Computed values

TASK on r2SCAN geometries run on ZnTe (F-43m) with 6.25% of the Zn atoms replaced by Cu (1.1×10²¹ cm⁻³), ordered doping with neutral centers, lattice parameters constrained to undoped r2SCAN+rVV10 values, excluding spin-orbit coupling (remark: not checked against measurements) finished: εv − εF = 0.194 eV, depth of the Fermi level below the CBM = 2.651 eV
LAK on r2SCAN geometries run on Si (Fd-3m) doped with 0.781 at.% substitutional Be (3.9×10²⁰ cm⁻³), periodic neutral impurities, r2SCAN lattice of the undoped host, spin-orbit coupling neglected (remark: not checked against measurements) finished: rigid-band Fermi energy measured downward from the valence band edge of the dopant-free host at matched hole density = 0.254 eV, rigid-band density of states at the Fermi level of the undoped host at the same hole concentration = 4.8e+21 per eV per cm³
LAK on r2SCAN+rVV10 geometries run on γ-InSe (R3m) with 2 % of the In atoms substituted by Cd, i.e. 3.4×10²⁰ Cd per cm³, bulk layered, fixed cell of the undoped crystal (r2SCAN+rVV10), periodic neutral dopants, upper-half site (along z) with 3 Se and 1 In nearest neighbors, 3m site, SOC excluded (remark: not checked against measurements; another form is close in energy, and other methods may prefer it) finished: hole Fermi energy (Ev − EF) with the acceptors replaced by host atoms and their holes compensated by jellium = 0.237 eV
LAK on r2SCAN geometries run on Cd-substituted AlSb (F-43m, 1.56% Cd occupancy on the Al site, 2.7×10²⁰ cm⁻³), ordered doping with neutral centers, lattice parameters constrained to undoped r2SCAN+rVV10 values, excluding spin-orbit coupling (remark: not checked against measurements) finished: rigid-band Fermi energy measured downward from the valence band edge of the dopant-free host at matched hole density = 0.115 eV, rigid-band density of states at the Fermi level of the undoped host at the same hole concentration = 3.6e+21 per eV per cm³